| Compound | System | Method | Remark | Result |
|---|---|---|---|---|
| transition state of the gas-phase reaction CoCp2 + SiH(NH2)3 → CoHCp + Si(NH2)3(cyclo[CHCHCHCHCH]) | doublet path; second reactant: a molecular model of a hydride on nitride; surface modeled: silicon nitride | ωB97X-D3(BJ) | another of the model's groups binds in the highest saddle, which may lie too low | MBO(C–Si) for the additional bond between reactants 1 and 2 0.13; Hirshfeld partial charge summed over the first reactant's atoms -0.12 e; excess of spin-up over spin-down electrons on the first reactant's atoms 0.96 |
| reactant complex of the gas-phase reaction Ru(tmm)(CO)2 + Si(OOH)(OSiH3)3 → RuH(OOSi(OSiH3)3)(tmm)(CO)2 | singlet; second reactant: a molecular model of a hydroperoxide; surface modeled: silica; tmm: trimethylenemethane | ωB97X-D3(BJ) | - | MBO(C–Si) for the additional bond between reactants 1 and 2 0.15; Hirshfeld partial charge summed over the first reactant's atoms 0.17 e |
| transition state of the gas-phase reaction Hf(CH3)2Cp2 + cyclo[CH2SiH2CH2SiH2] → Hf(CH2SiH2CH2SiH2(cyclo[CHCHCHCHCH]))(CH3)2Cp | singlet path; second reactant: a molecular model of a carbosilane ring of two Si; surface modeled: a low-k organosilicate | ωB97X-D3(BJ) | another of the model's groups binds in the highest saddle, which may lie too low | MBO(C–Si) for the additional bond between reactants 1 and 2 0.33; Hirshfeld partial charge summed over the first reactant's atoms -0.01 e |